{"formula": "perovskite SrTiO3 with 1 substitutional Y_Ti and 1 interstitial H in 8 formula units", "case": "lowest arrangement found, stress-free, space group P1, pseudocubic axes a ≤ b ≤ c", "xc": "PBEsol on r2SCAN+rVV10 geometries", "remark": "not checked against measurements", "avg. Y Born effective charge (BEC, aa component) [e]": 4.76, "⟨Z*_bb⟩ of Y [e]": 4.56, "mean yttrium Born dynamical charge along c [e]": 4.89, "avg. O Born effective charge (BEC, aa component) [e]": -2.95, "⟨Z*_bb⟩ of O [e]": -2.80, "mean oxygen Born dynamical charge along c [e]": -2.72}
{"formula": "rutile-phase TiO2", "case": "(001) film at +0.5% biaxial strain, space group I212121, the ideal rutile cell's axes a ≤ b", "xc": "PBEsol on r2SCAN+rVV10 geometries", "remark": "not checked against measurements; its symmetry isn't settled", "avg. Ti Born effective charge (BEC, aa component) [e]": 6.21, "⟨Z*_bb⟩ of Ti [e]": 6.21, "mean titanium Born dynamical charge along c [e]": 7.67, "avg. O Born effective charge (BEC, aa component) [e]": -3.10, "⟨Z*_bb⟩ of O [e]": -3.10, "mean oxygen Born dynamical charge along c [e]": -3.84}
{"formula": "gas-phase reaction HfCl4 + Si(OH)2(OSiH3)2 → Hf(OSi(OH)(OSiH3)2)Cl3 + HCl", "case": "second reactant: a molecular model of a geminal silanol; surface modeled: silica", "xc": "transition-state theory with Eckart tunneling on r2SCAN-D4//ωB97X-D3(BJ)", "remark": "not checked against measurements; another of the model's groups binds in the highest saddle, which may lie too low; overstated, as the saddle lies below the reactants", "log10 of the bimolecular rate constant in cm³/(molecule·s) at 100 °C (high-pressure limit)": -13.2, "log10 of the bimolecular rate constant in cm³/(molecule·s) at 200 °C (high-pressure limit)": -13.9, "log10 of the bimolecular rate constant in cm³/(molecule·s) at 300 °C (high-pressure limit)": -14.3, "log10 of the bimolecular rate constant in cm³/(molecule·s) at 400 °C (high-pressure limit)": -14.5}
{"formula": "amorphous oxide with a metal composition of In:Ga:Zn = 1:3:2", "case": "Ga atom (bonded to 4 O; 3.91 Å from the defect) at interstitial H (charge -1; as a hydroxyl; nearest metals Zn at 2.5 Å, In at 2.7 Å, Ga at 2.8 Å, In at 2.8 Å and In at 3.0 Å)", "xc": "HSE06 on r2SCAN geometries", "remark": "such values missed their lab check; a learned potential made the glass; metals trap two of the electrons, and in HSE06 such forms are almost never as stable as charge +1; includes a lasting rearrangement of the glass", "⁷¹Ga NMR quadrupolar coupling parameter C_Q [MHz]": 27.2}